Computed values

WC run on iron germanide (Fe3Ge) (Pm-3m), -2% uniaxial strain along [001] finished: magnetic moment = 1.54 μB/atom [experiment: unstrained Fe3Ge (cubic, Pm-3m): saturation moment per atom 1.65 μB]
r2SCAN+rVV10 run on Ba2LaAcO4Br2 (Amm2) (remark: doubtful) finished: hole mass (harmonic mean over directions) = 1.972 m_e
PET-OMat-S (machine-learned potential) run on InSc4N5 (R-3m) finished: elastic constant C44 = 106.2 GPa, Poisson's ratio (Hill average) = 0.227, longitudinal speed of sound in a polycrystal = 8.296 km/s, transverse speed of sound in a polycrystal = 4.928 km/s, elastic Debye temperature = 713.2 K
r2SCAN+D3(BJ) run on hafnium tantalum vanadium sulfide (HfTa2VS8) (P2/m) finished: lattice constant a = 5.977 Å, lattice constant b = 3.429 Å, lattice constant c = 11.64 Å, density = 5.904 g/cm³, mean distance to the nearest neighbour = 2.453 Å, β of the conventional cell = 90.01 °
GGA-PBEsol run on intermetallic CaAg2Ga3 (P6/mmm), on the lattice of SrAg2Ga3 finished: density of states within about 0.2 eV of the Fermi level = 0.292 states/eV per atom
HSE run on Lu4Co2Sn5 (C2/m) finished: density of states within about 0.4 eV of the Fermi level = 0.400 states/eV per atom
HSE run on Fr2NiF6 (Fm-3m), -0.75% biaxial strain in the (001) plane (remark: doubtful) finished: electron effective mass = 4.97 m_e
PET-OMAD-S (machine-learned potential) run on Al2SbBi (P-4m2) finished: volume = 30.5 Å³/atom
r²SCAN run on cubic double perovskite Sr2AlTaO6, -1% uniaxial strain along [110] finished: volume = 11.8 Å³/atom
GW (G0W0@r2SCAN) run on CdGa4Sb4Se (R3m) finished: computed band gap = 0.96 eV
GGA-PBEsol run on MnGe2SeTe2 (I4/mmm) (remark: not the ground state) finished: shear modulus (Hill average) = 38.82 GPa, Young's modulus (Hill average) = 94.79 GPa, elastic constant C11 = 105.5 GPa, elastic constant C12 = 52.13 GPa, elastic constant C13 = 7.52 GPa, elastic constant C33 = 164.9 GPa
MACE-MPA-0 (machine-learned potential) run on Be2Cd3Se4Te (Imm2) finished: formation energy = -0.56 eV/atom